Simulation summary

With r²SCAN, we obtain for cadmium substituting for palladium (Cd_Pd) (site 4 of 4) in ZrMn2Pd9 (space group #123) (1 in 18) (remark: doubtful: it includes the strain energy of another functional's geometry) a substitution energy of -0.01 eV.

Calculations on the (110) surface of Heusler ErPd2In (4.7 Å film) with PBEsol yield a workfunction of 3.23 eV.

With HSE06, we obtain for F substituting for O (site 4 of 12) in BaPdI4O12 (space group P1) (4.17% F) (remark: doubtful: the result may have an error that comes from the set-up or the analysis) a largest on-site spin moment of 0.156 μ_B.

Calculations on Mg substituting for Ag in Au6Ag2Zn3 (space group C2/m) (1 in 6) with r2SCAN+SOC (remark: doubtful: it includes the strain energy of another functional's geometry) yield a substitution energy of -1.13 eV.

With SevenNet-0 (machine-learned potential), we obtain for Ba5SrS6 (space group #12) a cell volume per atom of 32.6 Å3/atom.

Calculations on K2NaTiOF5 (space group #107) with HSE06 yield a unit-cell parameter a of 5.909 angstrom, a cell parameter along the c axis of 8.433 angstrom, a theoretical density of 2.933 g/cc, an average nearest-neighbor distance of 2.123 angstrom and a min. internuclear distance of 1.681 angstrom.

With r2SCAN+rVV10, we obtain for Y2RhCoC (space group #123) a DOS within ~0.4 eV of E_F of 0.597 states/eV per atom.

With HSE06, we obtain for the (001) surface of Mg4YPt2 (space group #136) (11.1 Å film) (remark: doubtful) a DOS within ~0.2 eV of E_F of 0.431 states/eV per atom.

With r²SCAN, we obtain for MgLaCu2 (space group #194) a cell volume per atom of 20.9 Å3/atom.

With LDA, we obtain for the (11-20) surface of KZnP (space group #187) (12.1 Å film) an IP of 3.75 eV.

With HSE06, we obtain for phosphorus substituting for sulfur (P_S) (next to 1 Co and 3 Cr) in Cr4CoGaS8 (space group #216) (1 in 32) a calculated widest gap in the density of states around E_F of 0.254 eV, a calculated E_LUMO − E_HOMO of 0.157 eV, a net spin magnetisation per cell of 57 μ_B and a largest on-site spin moment of 3.042 μ_B.

Calculations on the (101) surface of Mg8Bi (space group I4/mmm) (12.1 Å film) with HSEsol+SOC yield a calculated VBM–CBM gap of 0.00 eV.

Calculations on the (110) surface of Ti4PtZn (space group #123) (8.8 Å film) with SevenNet-l3i5 (machine-learned potential) yield a surface energy γ of 1.28 J/m2.

With PBEsol, we obtain for Hf6GaSb2 (space group P-62m) a formation enthalpy of -0.54 eV/atom.

Calculations on ZrSn3S8 (space group Cm) with HSE06+D3(BJ) yield a calculated VBM–CBM gap of 1.89 eV.

With PET-OMAD-S (machine-learned potential), we obtain for a neutral S-on-Se antisite (site 5 of 7) in Hf2Ti2SSe7 (space group P3m1) (36-atom cell, from the pure elements) (remark: doubtful: it includes the strain energy of another functional's geometry) a formation enthalpy of -0.42 eV.

With PBEsol, we obtain for the (100) surface of CaZn2Si2 (space group #139) (8.3 Å film) (remark: doubtful) a DOS within ~0.2 eV of E_F of 0.304 states/eV per atom.

With AM05, we obtain for the (001) surface of Sc2InN (space group Cmcm) (6.7 Å film) a DOS within ~0.2 eV of E_F of 0.615 states/eV per atom.

Calculations on iron substituting for platinum (Fe_Pt) in orthorhombic platinum silicide (space group #62) (1 in 16) with HSE06 yield a DOS within ~0.4 eV of E_F of 0.195 states/eV per atom.

Calculations on SrCaSn (space group #157) with HSE06 yield a calculated widest gap in the density of states around E_F of 0.325 eV and a calculated E_LUMO − E_HOMO of 0.325 eV.

With r²SCAN, we obtain for the (10-10) surface of Mo2CrRuN4 (space group P-3m1) (7.3 Å film) a magnetic moment per atom of 0.31 μB/atom.

Calculations on the (10-10) surface of Y2Pt3Cu (space group #194) (4.7 Å film) with BEEF-vdW (remark: doubtful: it includes the strain energy of another functional's geometry) yield a surface energy γ of 1.43 J/m2.

Calculations on Si substituting for Ge in GeSH2 (space group Cm) (1 in 9) with B3PW91 yield a calculated widest gap in the density of states around E_F of 3.306 eV and a calculated E_LUMO − E_HOMO of 3.306 eV.

Calculations on the (10-11) surface of YFe6Si6 (space group #191) (7.4 Å film) with r²SCAN yield an average nearest-neighbor distance of 2.438 angstrom, a height difference between the highest and lowest nuclei in the film of 6.402 angstrom and a min. internuclear distance of 2.365 angstrom.